Computed values

At the r²SCAN level, a Zn atom (bonded to 4 O and 1 H; to 5 O without the defect; 2.08 Å from the defect) at an O vacancy holding one H (charge -1; as H on metal; the missing O was bonded to 2 In, 1 Ga and 1 Zn; nearest metals Zn at 2.1 Å, Ga at 2.2 Å, In at 2.6 Å, Ga at 3.2 Å and In at 3.2 Å) in amorphous InGaZnO4 with a low mass density of 4.75 g cm⁻³ (remark: not checked against measurements; a learned potential made the glass; it may ionize in a larger cell; metals trap two of the electrons, and in HSE06 such forms are almost never as stable as charge +1; includes a lasting rearrangement of the glass; without the cell's charged background, about 0.2 eV higher per unit of positive charge; with the core hole its sign may differ) shows an initial-state Zn 1s binding-energy shift (relative to its element's mean in the defect-free film) of 0.16 eV and an initial-state Zn 1s binding-energy shift (relative to the same atom without the defect) of 0.44 eV.